Task: estimate the r2SCAN meta-GGA result for MgCdC₃ (space group P2/m) (1/1 superlattice).
Answer: average distance d_avg from Mg to the 6 nearest atoms 2.492 Å and average distance d_avg from Cd to the 6 nearest atoms 2.497 Å